Calculated properties

tetragonal YLuV2Se8 (I-4), (001) in-plane biaxial strain of +1.5% by PET-MAD-S 1.6 (machine-learned potential) => ΔE vs. the undeformed cell 3.316 meV/atom, mean in-plane stress σ∥ (positive = tensile) 1.427 GPa
stannite-type Cu2CdGeTe4, uniaxial strain ε = +1.6% along [001] by r2SCAN+D3(BJ)-ATM => ΔE vs. the undeformed cell 0.854 meV/atom, uniaxial normal stress (compression negative) 0.621 GPa
FrCs3Br4 (Cmmm), -2.25% biaxial strain in the (010) plane, other dimensions held by PBEsol => ΔE vs. the undeformed cell 5.590 meV/atom, mean in-plane stress σ∥ (positive = tensile) -0.909 GPa
monoclinic GeSi3 (P2/m), (010) in-plane biaxial strain of -1.5% by optB88-vdW => ΔE vs. the undeformed cell 5.861 meV/atom, mean in-plane stress σ∥ (positive = tensile) -3.003 GPa
tetragonal In2Al2PAs3 (P-4m2), (110) in-plane biaxial strain of +1% by r2SCAN+D4 => ΔE vs. the undeformed cell 1.543 meV/atom, mean in-plane stress σ∥ (positive = tensile) 0.992 GPa
rhombohedral GaAlN2 (R-3m), uniaxial strain ε = +2.4% along [11-20] by PET-OMat-S (machine-learned potential) => ΔE vs. the undeformed cell 6.083 meV/atom, uniaxial normal stress (compression negative) 8.686 GPa
cubic HgTe (mercuric telluride) (F-43m), (001) in-plane biaxial strain of -3% by MACE-MPA-0 (machine-learned potential) => ΔE vs. the undeformed cell 8.246 meV/atom, mean in-plane stress σ∥ (positive = tensile) -1.191 GPa
Al3As2Sb (Imm2), +1.5% biaxial strain in the (010) plane by PET-OMat-S (machine-learned potential) => ΔE vs. the undeformed cell 4.551 meV/atom, mean in-plane stress σ∥ (positive = tensile) 1.863 GPa
tetragonal HfTiN2O (I4mm), (110) in-plane biaxial strain of +1.6% by PET-OMAD-S (machine-learned potential) => ΔE vs. the undeformed cell 8.511 meV/atom, mean in-plane stress σ∥ (positive = tensile) 5.406 GPa
rhombohedral SnSiGe2 (R3m), (0001) in-plane biaxial strain of -3% by GFN1-xTB (tight binding) => ΔE vs. the undeformed cell 18.18 meV/atom, mean in-plane stress σ∥ (positive = tensile) -3.784 GPa
GaAl2N2P (Cm), -1.2% biaxial strain in the (100) plane by PBEsol => ΔE vs. the undeformed cell 3.330 meV/atom, mean in-plane stress σ∥ (positive = tensile) -3.268 GPa
Cd4Hg2S4TeSe (P1), +4.5% biaxial strain in the (001) plane, other dimensions held by PBEsol => ΔE vs. the undeformed cell 37.72 meV/atom, mean in-plane stress σ∥ (positive = tensile) 4.519 GPa
rhombohedral BeZn4S3Te2 (R3m), (10-10) in-plane biaxial strain of -1% by r2SCAN+D3(BJ)-ATM => ΔE vs. the undeformed cell 1.662 meV/atom, mean in-plane stress σ∥ (positive = tensile) -1.230 GPa
trigonal Fe7Al2 (P-3m1), +3.6% biaxial (0001) strain at constant perpendicular cell length by MACE-MPA-0 (machine-learned potential) => ΔE vs. the undeformed cell 37.81 meV/atom, mean in-plane stress σ∥ (positive = tensile) 12.84 GPa
tetragonal CsKIn2Pb2 (P4mm), +3.38% shear, axes [100] and [001] by PBEsol => ΔE vs. the undeformed cell 0.726 meV/atom, shearing stress 0.185 GPa
hexagonal zinc telluride (P6_3mc), (11-20) in-plane biaxial strain of +2% by bond-order (force field) => ΔE vs. the undeformed cell 6.026 meV/atom, mean in-plane stress σ∥ (positive = tensile) 1.721 GPa